Simulation summary

Q: What does HSE06 on r2SCAN geometries give for an O atom (bonded to 3 In and 1 Ga at 1.85 to 2.43 Å) in non-crystalline In–Ga–Zn oxide with [In]:[Ga]:[Zn] = 3:2:1 (pristine structure from quench run 6) (remark: such values missed their lab check; a learned potential made the glass)?
A: The ¹⁷O quadrupole coupling constant (C_Q) is -2.89 MHz.

Q: What does r2SCAN+rVV10 give for a shorted MIM capacitor with a wurtzite Al0.67Sc0.33N(0001) dielectric and Mo(110) electrodes (8 cation planes thick, ordered alloy with zigzag chains of the rarer cation, bcc Mo strained to fit the film, single domain, with Ga in place of all the outermost cations at its top interface, at the top electrode) (remark: this method missed its lab check; an interface reacted; includes any change in the interface's bonding)?
A: The change in electron barrier height on polarisation reversal (pointing away from the electrode minus towards it) is -1.40 eV and the effective charge-screening length l_eff is -0.054 Å.

Q: What does rev-vdW-DF2 + harmonic transition-state theory give for nitrogen outdiffusion at silicon-terminated tetragonal WSi2(112) (4 N adatoms per cell (4.8 per nm²), the least tightly bound one going from its lowest-energy absorbed state 2.15–4.3 Å deep to the lowest-energy one up to 2.15 Å deep, the rest staying on the surface) (remark: not checked against measurements)?
A: The rate constant at 200 °C expressed as log₁₀(k/s⁻¹) is 6.4, the rate constant at 300 °C expressed as log₁₀(k/s⁻¹) is 7.6 and the rate constant at 400 °C expressed as log₁₀(k/s⁻¹) is 8.4.

Q: What does ωB97M-V//r2SCAN+rVV10 give for acetylacetone (enol) adsorbed on bare amorphous HfO2 (molecular adsorption, coverage 0.84 nm⁻²) (remark: not checked against measurements; one small patch, and a learned potential made the glass; at best metastable, as a reacted form is lower in r2SCAN+rVV10)?
A: The E_ads (negative for stable adsorption) is -2.64 eV.

Task: estimate the r²SCAN result for an O atom (bonded to 1 Ga and 3 Zn; 3.43 Å from the defect) at interstitial H (charge -1; as H on metal; nearest metals Zn at 1.6 Å, Ga at 2.9 Å, Zn at 3.0 Å, Zn at 3.2 Å and Ga at 3.4 Å) in non-crystalline Ga-Zn oxide of metal composition Ga:Zn = 1:2 (remark: not checked against measurements; a learned potential made the glass; usually not the lowest form at this charge; without the cell's charged background, about 0.2 eV higher per unit of positive charge; with the core hole its sign may differ).
Answer: initial-state chemical shift of the O 1s binding energy from its mean in the defect-free film -0.27 eV and initial-state O 1s core-level binding energy shift relative to the same atom in the defect-free structure -0.10 eV

Task: estimate the PBEsol ΔSCF on r2SCAN+rVV10 geometries result for a C atom (bonded to 2 H and 2 C) of intact adsorbed EtCOOH on Ir(111) slab with a p(2×2) array of O adatoms in threefold fcc positions (¼ monolayer) (surface coverage 0.98 nm⁻²) (remark: not checked against measurements; at best metastable, as a reacted form is lower; the hole is probably overscreened in this small cell).
Answer: core-level C 1s binding-energy shift (relative to C bonded to 2 H and 2 C in gaseous EtCOOH, after adding the adsorbate-free surface's work function) -0.36 eV

Task: estimate the r²SCAN result for an In atom (neighbours O at 2.09, 2.13, 2.15, 2.20 and 2.26 Å; nearest metal Zn at 3.15 Å; 2.28 Å from the defect) at an O vacancy with one H 2.9 Å away (charge 0; as H on metal; the missing O was bonded to 3 In and 1 Zn; the metals nearest to the vacant site are In at 2.1 Å, In at 2.2 Å, Zn at 2.3 Å, In at 2.3 Å and In at 3.6 Å) in non-crystalline In–Ga–Zn oxide with [In]:[Ga]:[Zn] = 4:1:1 (remark: not checked against measurements; a learned potential made the glass; it may ionize in a larger cell; this method's Ga and In couplings were 30 to 70% too small in two measured radicals; the isotropic part lacks core polarization; this form is never the stable one in HSE06).
Answer: ¹¹⁵In Fermi contact hyperfine coupling 225 MHz, smallest-magnitude principal value of the ¹¹⁵In hyperfine tensor 221 MHz, principal ¹¹⁵In hyperfine coupling constant of intermediate magnitude 221 MHz and principal value of A(¹¹⁵In) with the largest magnitude 233 MHz

Task: estimate the rev-vdW-DF2//r2SCAN+rVV10 result for the etch step (*GeH)(*Si)2Si(OH) + HF(g) + HF(g) → (*GeH)(*Si)SiF(OH) + *SiH + HF(g) (HF breaking the Si-Si back bond, with a second HF as the proton's relay) on dimerized Si0.5Ge0.5(100) with OH at the Si end and H at the Ge end of each dimer, on alternating sides of the row (central Si, starting bonds to O/Si/Si/Ge = 1.66/2.35/2.36/2.47 Å, dissociation of the 2.35 Å bond, 1.22 nm² per cell) (remark: r2SCAN+rVV10 missed its lab check on barriers; one random arrangement of the alloy).
Answer: activation barrier relative to the adsorbed reactants 1.38 eV, TS energy relative to isolated reactants 0.01 eV and reverse activation energy relative to the adsorbed products 1.01 eV

Task: estimate the r2SCAN + T-matrix and Boltzmann transport result for a Fe_Si center in 3C-SiC (charge state +2, 2 unpaired electrons, free-carrier scattering neglected) (remark: this method missed its lab check on dopants that give free carriers; the defect's scattering is probably a little low; leaves out scattering by the defect's spin or reorientation; may not be converged in the phonon mesh).
Answer: κph (T = 300 K, n_def = 1 × 10¹⁷ cm⁻³) 504 W/(m K), 300 K lattice thermal conductivity at a defect density of 1E18 cm-3 495 W/(m K), lattice thermal conductivity (LTC) with 1 × 10^19 defects/cm^3 at T = 300 K 431 W/(m K), lattice thermal conductivity at 300 K for a defect concentration of 1 × 10²⁰ cm⁻³ 266 W/(m K) and κ_lat(300 K) at a defect concentration of 1×10²¹ cm⁻³ 122 W/(m K)

Task: estimate the harmonic transition-state theory on optB88-vdW//rev-vdW-DF2 result for the dissociation of AlI3* into AlI2* and I* on the Al-terminated Al3Ti(110) surface precovered with 17.1 Al atoms/nm² (A = 1.4 nm²) (remark: the same calculation in rev-vdW-DF2 missed its lab check on clean surfaces' barriers; may be too fast, as any rise to the separated fragments isn't counted).
Answer: log10 of the reaction probability per incident gas molecule at 300 °C 0.0

Task: estimate the ωB97X-D3(BJ) result for the insertion SiBr4(g) + SiF2(g) → SiBr3SiBrF2(g).
Answer: Hirshfeld charge on the less positive Si at the reaction site in the product 0.19 e and Hirshfeld charge on the more positive Si at the reaction site in the product 0.37 e

Q: What does HSE06 (relaxed in HSE06) + transition-state theory with r2SCAN prefactors give for interstitial hydrogen in amorphous indium silicon zinc oxide (In:Si:Zn = 3:1:2) (mean over samples) (remark: a learned potential made the glass; the activation energy is too high, to judge by measurements on In-Ga-Zn oxides)?
A: The lg(D / cm² s⁻¹) at 100 °C for q = +1 is -17.5, the lg(D / cm² s⁻¹) at 200 °C for q = +1 is -14.1, the lg(D / cm² s⁻¹) at 300 °C for q = +1 is -11.9 and the lg(D / cm² s⁻¹) at 400 °C for q = +1 is -10.4.

Q: What does HSE06 give for N vacancy close to the GaN(0001)/HfO2 interface (interface 2: N-polar GaN(000-1) against HfO2, site 6.2 Å into GaN with 4 Ga neighbours) (remark: one site in one model; a metastable level; this method missed its lab check)?
A: The +3/+2 trap level above the GaN valence band edge is 0.65 eV, the conduction band minimum of GaN minus the (+3/+2) charge transition level is 2.56 eV, the defect level (+3/+2) above EV of a-HfO2 is 1.27 eV, the energy from the +3/+2 transition level up to the amorphous HfO2 CBM is 4.28 eV, the +2/+1 trap level above the GaN valence band edge is 0.51 eV and the conduction band minimum of GaN minus the (+2/+1) charge transition level is 2.70 eV.

Q: What does r2SCAN+rVV10 give for the reaction Ge-Se + HCl → Ge-Cl + H-Se of one molecule with one Ge-Se bond in amorphous GeSe (at one 2.43 Å bond picked as typical, with the attacked Ge bonded to 2 Se and 1 Ge, and the leaving Se to 2 Ge at an angle of 104° to the bond, in the product) (remark: a learned potential made the glass; the attacked bond doesn't fully break)?
A: The partial charge of the attacked germanium from Bader analysis is 0.71 e, the Bader charge q(Se) of the leaving atom is -0.27 e, the net Bader charge on the reacting molecule's Cl is -0.63 e and the net atomic charge of the transferred H from Bader analysis is -0.04 e.

Q: What does HSE06 on r2SCAN geometries give for an O atom (bonded to 3 In and 1 Ga at 1.87 to 2.43 Å) in amorphous In-Ga oxide (In:Ga = 2:1) (defect-free, quenched sample 3) (remark: such values missed their lab check; a learned potential made the glass)?
A: The ¹⁷O quadrupole coupling constant (C_Q) is 3.60 MHz.

Q: What does r2SCAN+rVV10//rev-vdW-DF2 give for the formation of CH3* and OH* from CH3OH* on ruthenium (0001) precovered with CO at an areal density of 5.9 × 10¹⁴ cm⁻² (A = 1.02 nm²) (remark: not checked against measurements)?
A: The reaction energy relative to isolated adsorbed species, without coadsorbate interactions is -0.90 eV.